Calculated properties

NaMgScWO6 (space group R3) by r2SCAN meta-GGA -> net spin moment 0.00 μ_B/atom
NaNi4O8 (space group C2/m) by r2SCAN meta-GGA -> enthalpy of formation -1.11 eV atom⁻¹